Simulation summary

Formula; System; Functional; Remark; Initial-state O 1s binding energy relative to the average for oxygen in the defect-free film [eV]; Defect-induced initial-state shift in the O 1s binding energy of the same atom [eV]
amorphous InGaZnO₄ cooled from the melt at 270 K/ps; "O atom (bonded to 1 In and 2 Ga; to 1 In and 3 Ga without the defect; 2.96 Å from the defect) at interstitial H (charge +1; as a hydroxyl; nearest metals Ga at 2.5 Å, Ga at 2.6 Å, Ga at 2.7 Å, In at 2.8 Å and Zn at 2.8 Å)"; r²SCAN; "not checked against measurements; a learned potential made the glass; without the cell's charged background, about 0.2 eV higher per unit of positive charge; with the core hole its sign may differ"; 0.04; 0.07